Within DD-r2SCAN, substitutional Au on the Hf site in monoclinic hafnia (spin-polarized, total moment 0 μB at charge state -3 and 1 μB at charge state -4) (remark: it has rearranged away from the named sites; one charge is never the lowest (negative U); the host also self-traps holes; such values missed their lab check) is found to have an E_em^vert (h⁺ capture, initial q = -4) of 3.90 eV.
Within HISS, a B-vacancy complex (B_Si–V_Si) in silicon-I (spin-polarized, total moment 1 μB at charge state 0 and 2 μB at charge state -1) (remark: the spin is unsure; such values missed their lab check) is found to have a vertical emission energy for radiative capture of an electron by the defect in charge state 0 of 0.22 eV, a vertical absorption energy for exciting an electron from the defect at charge -1 to the conduction band of 0.67 eV, an E_em^vert (h⁺ capture, initial q = -1) of 0.75 eV and a vertical valence-band-to-defect transition energy, initial charge 0 of 1.20 eV.